{"compound": "hydroxyl-covered (0001) face of alpha-Al2O3 bearing 15.3 bridged OH groups per square nanometre", "system": "surface O atom (bonded to 2 Al, and to W of the adsorbate; accepting an H bond from O; level with the adsorbate-free surface's top heavy atom; one of 2 alike) beside the adsorbed product of the step O-H* + O-WF5* → (O)2WF4* + HF (earlier: WF6 binds at O-H and loses F as HF), coverage 0.73 per nm²", "method": "r2SCAN+rVV10", "remark": "the product may have lower forms", "shortest bond length O-Al [Å]": 1.84, "longest bond length O-Al [Å]": 2.00, "bond length O-W (to the adsorbate) [Å]": 1.89, "hydrogen-bond length from H to its acceptor (accepted from O) [Å]": 2.25}